First-principles data

1. aluminium nitride, diffusion of interstitial calcium, path: the lowest for long-range travel within one plane, charge +2: HSE06 (remark: not checked against measurements) minimum eigenvalue of ΔP_ij = P_ij(saddle) − ⟨P_ij(ground state)⟩, averaged over orientations, P being the elastic dipole tensor (positive for expansion) -6.7 eV, intermediate principal value of the saddle-point elastic dipole tensor relative to the orientation-averaged ground state (positive = expansive) -6.7 eV, largest principal value of the saddle-point elastic dipole tensor relative to the orientationally averaged ground-state dipole tensor (positive for lattice expansion) 7.7 eV
2. copper, diffusion of copper-site tungsten via copper vacancies, path: the lowest for long-range travel: RPBE (remark: a rival form or path lies close; the same calculation in PBEsol missed its lab check) minimum eigenvalue of ΔP_ij = P_ij(saddle) − ⟨P_ij(ground state)⟩, averaged over orientations, P being the elastic dipole tensor (positive for expansion) -5.7 eV, intermediate principal value of the saddle-point elastic dipole tensor relative to the orientation-averaged ground state (positive = expansive) -1.7 eV, largest principal value of the saddle-point elastic dipole tensor relative to the orientationally averaged ground-state dipole tensor (positive for lattice expansion) 4.5 eV
3. HfSiO4 (I41/amd), La migration by the interstitial mechanism, path: the lowest for long-range travel along one line, charge +3: PBEsol (remark: not checked against measurements) minimum eigenvalue of ΔP_ij = P_ij(saddle) − ⟨P_ij(ground state)⟩, averaged over orientations, P being the elastic dipole tensor (positive for expansion) -24.0 eV, intermediate principal value of the saddle-point elastic dipole tensor relative to the orientation-averaged ground state (positive = expansive) 10.8 eV, largest principal value of the saddle-point elastic dipole tensor relative to the orientationally averaged ground-state dipole tensor (positive for lattice expansion) 20.0 eV
4. indium monophosphide, diffusion of interstitial chlorine, path: the lowest for long-range travel, charge +1: HSE06 (remark: the same calculation in r2SCAN missed its lab check) minimum eigenvalue of ΔP_ij = P_ij(saddle) − ⟨P_ij(ground state)⟩, averaged over orientations, P being the elastic dipole tensor (positive for expansion) -2.0 eV, intermediate principal value of the saddle-point elastic dipole tensor relative to the orientation-averaged ground state (positive = expansive) 2.4 eV, largest principal value of the saddle-point elastic dipole tensor relative to the orientationally averaged ground-state dipole tensor (positive for lattice expansion) 3.5 eV
5. cubic yttrium(III) oxide (Ia-3), diffusion of oxygen-site nitrogen via oxygen vacancies, path: the lowest for long-range travel, charge +1: PBEsol (remark: a rival form or path lies close; not checked against measurements) minimum eigenvalue of ΔP_ij = P_ij(saddle) − ⟨P_ij(ground state)⟩, averaged over orientations, P being the elastic dipole tensor (positive for expansion) -0.6 eV, intermediate principal value of the saddle-point elastic dipole tensor relative to the orientation-averaged ground state (positive = expansive) 4.3 eV, largest principal value of the saddle-point elastic dipole tensor relative to the orientationally averaged ground-state dipole tensor (positive for lattice expansion) 8.8 eV
6. α-aluminium oxide, diffusion of interstitial lithium, path: the lowest for long-range travel within one plane, charge +1: r2SCAN (remark: a rival form or path lies close; not checked against measurements) minimum eigenvalue of ΔP_ij = P_ij(saddle) − ⟨P_ij(ground state)⟩, averaged over orientations, P being the elastic dipole tensor (positive for expansion) 5.6 eV, intermediate principal value of the saddle-point elastic dipole tensor relative to the orientation-averaged ground state (positive = expansive) 9.0 eV, largest principal value of the saddle-point elastic dipole tensor relative to the orientationally averaged ground-state dipole tensor (positive for lattice expansion) 15.2 eV
7. WC-type tantalum(III) nitride, diffusion of tantalum-site zinc via tantalum vacancies, path: the lowest for long-range travel within one plane: r2SCAN (remark: not checked against measurements) minimum eigenvalue of ΔP_ij = P_ij(saddle) − ⟨P_ij(ground state)⟩, averaged over orientations, P being the elastic dipole tensor (positive for expansion) 0.8 eV, intermediate principal value of the saddle-point elastic dipole tensor relative to the orientation-averaged ground state (positive = expansive) 3.9 eV, largest principal value of the saddle-point elastic dipole tensor relative to the orientationally averaged ground-state dipole tensor (positive for lattice expansion) 14.6 eV
8. o-hafnium dioxide (Pca21), diffusion of interstitial ruthenium, path: the lowest for long-range travel along one line, charge +1: r2SCAN (remark: a rival form or path lies close; the supercell may bias an open shell's anisotropy; a loosely converged saddle; not checked against measurements) minimum eigenvalue of ΔP_ij = P_ij(saddle) − ⟨P_ij(ground state)⟩, averaged over orientations, P being the elastic dipole tensor (positive for expansion) -9.2 eV, intermediate principal value of the saddle-point elastic dipole tensor relative to the orientation-averaged ground state (positive = expansive) 0.5 eV, largest principal value of the saddle-point elastic dipole tensor relative to the orientationally averaged ground-state dipole tensor (positive for lattice expansion) 14.8 eV